Computed values

| compound | space group | theory | remark | highest phonon wavenumber at q = 0 (without LO–TO splitting) [cm^-1] |
|---|---|---|---|---|
| tetragonal LiO6TaW | P42nm | r2SCAN | without LO-TO splitting | 944 |